DFT results

## shorted FeCAP made of (111)-oriented Pca21 HfO₂ and Ru(0001) electrodes, 6 cation planes thick, hcp Ru strained to fit the film, abrupt single-domain model, polarization counted from cubic fluorite, with 1 O removed for each outermost cation at its top interface, polarized toward the top interface, at the interface that the polarization points toward
r2SCAN+rVV10 results
remark: not checked against measurements
Hf(film)–Ru(electrode) contacts per unit interface area: 44.6 per nm²
shortest Hf(film)–Ru(electrode) distance: 2.55 Å
mean contact distance between the film's hafnium and the electrode's ruthenium atoms: 3.16 Å